{"formula": "amorphous In-Ga-Zn oxide (In:Ga:Zn = 2:1:1)", "case": "O atom (neighbours In at 2.05 Å (which has 4 O), Zn at 2.10 Å (5 O), In at 2.24 Å (6 O), In at 2.29 Å (6 O)), defect-free, quenched sample 3", "xc": "r²SCAN ΔSCF", "remark": "not checked against measurements; a learned potential made the glass", "O 1s core-level binding energy shift relative to the O average in the defect-free film [eV]": -0.14}
{"formula": "corundum (Al2O3)", "case": "lanthanum–vacancy defect pair (La_Al–V_O), charge 0, atom: O with 4 Al at 1.88 to 2.10 Å and 1 La at 2.78 Å, 2.6 Å from the defect", "xc": "PBEsol ΔSCF on r²SCAN geometries", "remark": "such values missed their lab check", "O 1s binding energy shift with respect to the pristine bulk [eV]": -0.02}
{"formula": "amorphous SiO2 with 4.1 OH per nm²", "case": "O atom (in a molecule with no bond to the surface; bonded to H and O; donating an H bond to O; one of 2 alike) of intact adsorbed H2O2, coverage 0.69 per nm²", "xc": "HSE06 ΔSCF on r²SCAN+rVV10 geometries", "remark": "not checked against measurements; one small patch, and a learned potential made the glass; the surface is metastable, as it has a lower form; less sure, as electrons probably drifted into a level that the hole pulls down", "shift in oxygen 1s binding energy from that of oxygen bonded to hydrogen and oxygen in H2O2 vapor [eV]": -0.78}
{"formula": "non-crystalline Ga-Zn oxide of metal composition Ga:Zn = 1:1", "case": "O atom (neighbours Ga at 1.85 Å (which has 4 O), Ga at 1.87 Å (4 O), Zn at 2.00 Å (3 O), Zn at 2.43 Å (4 O); 3.48 Å from the defect) at an O vacancy (charge 0; the missing O was bonded to 2 Ga and 1 Zn; nearest metals Ga at 1.4 Å, Zn at 1.8 Å, Ga at 2.1 Å, Ga at 3.3 Å and Zn at 3.3 Å)", "xc": "LAK ΔSCF on r²SCAN geometries", "remark": "not checked against measurements; a learned potential made the glass", "O 1s core-level binding energy shift relative to the O average in the defect-free film [eV]": 0.22}
{"formula": "zinc oxide ZnO", "case": "magnesium–lithium defect pair (Mg_Zn–Li_i), charge +1, atom: O with 1 Li at 1.93 Å, 1 Mg at 2.00 Å and 3 Zn at 2.03 to 2.06 Å, 1.9 Å from the defect", "xc": "PBEsol ΔSCF on r²SCAN geometries", "remark": "such values missed their lab check", "O 1s binding energy shift with respect to the pristine bulk [eV]": 0.48}
{"formula": "beta-Ga2O3", "case": "molybdenum dopant on a gallium site (Mo_Ga), charge +3, on the Ga site with 4 O at 1.84 to 1.87 Å, atom: O with 1 Mo at 1.75 Å and 2 Ga at 2.20 to 2.21 Å, 1.8 Å from the defect", "xc": "r²SCAN ΔSCF", "remark": "such values missed their lab check", "O 1s binding energy shift with respect to the corresponding site in the pristine bulk [eV]": 2.52, "O 1s BE shift referenced to the mean over O sites in the pristine host [eV]": 2.30, "O 1s BE shift due to initial-state effects, relative to the same lattice site in the pristine bulk [eV]": 3.15, "final-state contribution to the O 1s core-level shift relative to the same site in the perfect crystal [eV]": -0.63}
{"formula": "InGaZnO4 in a low-density amorphous state at 4.75 g/cm³", "case": "O atom (of a hydroxyl; neighbours Zn at 2.00 Å (which has 4 O), Ga at 2.17 Å (5 O), In at 2.17 Å (5 O); H at 0.977 Å; 0.98 Å from the defect) at interstitial H (charge -1; as a hydroxyl; nearest metals Zn at 2.3 Å, In at 2.6 Å, In at 2.7 Å, In at 2.8 Å and Ga at 2.9 Å)", "xc": "HSE06 ΔSCF on r²SCAN geometries", "remark": "a learned potential made the glass; metals trap two of the electrons, and in HSE06 such forms are almost never as stable as charge +1; includes a lasting rearrangement of the glass; without the cell's charged background, about 0.2 eV higher per unit of positive charge", "O 1s core-level binding energy shift relative to the O average in the defect-free film [eV]": 1.30}
{"formula": "non-crystalline HfO2 layer over a non-crystalline InGaZnO4 underlayer", "case": "O atom (bonded to 1 Al at 1.82 Å, 1 Ga at 1.90 Å and 1 In at 2.27 Å; bonded to the added Al; 6.5 Å into the amorphous InGaZnO4 from the interface) at Al on Ga's site with added H (charge +1; 6.1 Å into the amorphous InGaZnO4 from the interface) in a stack", "xc": "PBEsol ΔSCF on HSE06 geometries", "remark": "atoms' shifts narrowly missed their lab check; one small model of the interface", "O 1s XPS peak shift toward higher binding energy from the average position inside the amorphous InGaZnO4 before the defect is introduced [eV]": 1.12, "initial-state part of ΔE_B(O 1s) w.r.t. the mean E_B of interior sites in amorphous InGaZnO4 with the defect absent [eV]": 0.90, "core-hole screening part of the oxygen 1s XPS peak shift from the mean position inside the defect-free amorphous InGaZnO4 layer [eV]": 0.22}